First-principles data

When monoclinic Hf5Te (space group C2/m, No. 12) is calculated with MACE-MPA-0 (machine-learned potential) (remark: doubtful: it relaxed to a cell whose proportions differ from the given one's by over 8%), the cell volume per atom is 22.2 Å³ per atom.